Computed values

InGa$_2$PAs$_2$ in #8
functional: r2SCAN meta-GGA
electron effective mass: 0.06 m0

AuPbAsO$_4$ in #2
functional: EV93
electron effective mass: 0.70 m0

InGaS$_2$Te in #9
functional: optPBE-vdW
electron effective mass: 0.23 m0

Sr$_2$MgPbS$_4$ in #10
functional: DFT-LDA
electron effective mass: 0.33 m0

Cs3Rb3Au4I2 in C2/m
functional: r2SCAN meta-GGA
electron effective mass: 0.54 m0

Ag$_4$TeS$_7$ in #1
functional: r2SCAN meta-GGA
electron effective mass: 0.53 m0

MgGeN$_2$ in #156
functional: DFT (PBEsol)
remark: doubtful: the gap is so narrow that the bands may be inverted
electron effective mass: 0.11 m0

PNSe in P32
functional: DFT-LDA
electron effective mass: 1.11 m0

Sr$_2$Pb$_4$Sb$_3$As in #8
functional: HSE06 hybrid DFT
remark: doubtful
electron effective mass: 0.17 m0

CsAgC2 in P4/mmm
functional: r2SCAN+rVV10
electron effective mass: 0.46 m0

PbAg$_2$SiS$_3$Se in #1
functional: HISS
electron effective mass: 0.63 m0

KMgRhCl$_6$ in #149
functional: BEEF-vdW
remark: doubtful
electron effective mass: 3.71 m0

Ca$_6$HfSe$_2$S$_6$ in #225
functional: DFT (PBEsol)
electron effective mass: 0.52 m0

K$_3$BrCl$_2$F$_6$ in #12
functional: DFT-LDA
electron effective mass: 1.26 m0

MgZn3Ge4As8 in P1
functional: HISS
electron effective mass: 0.10 m0

SnGe$_2$SiO$_8$ in #71
functional: r2SCAN meta-GGA
electron effective mass: 0.28 m0

Na2YBiSe4 in P2/m
functional: SOGGA11
electron effective mass: 0.32 m0

Zn$_2$Al$_2$O$_5$ in #46
functional: r2SCAN+D3(BJ)
electron effective mass: 0.34 m0

MnPtH$_6$ in #148
functional: r2SCAN+rVV10
electron effective mass: 0.80 m0

CaMg3Se4 in Pm-3m
functional: MGGAC
electron effective mass: 0.31 m0

NaGaPbO$_4$ in #82
functional: r2SCAN meta-GGA
electron effective mass: 0.44 m0

Ba$_2$CaPb$_3$S$_6$ in #12
functional: DFT (PBEsol)
electron effective mass: 0.28 m0

BaAu$_2$O$_2$ in #141
functional: r2SCAN meta-GGA
electron effective mass: 0.34 m0

Ba$_2$Pb$_2$SbSe$_2$Br in #139
functional: HISS
electron effective mass: 0.19 m0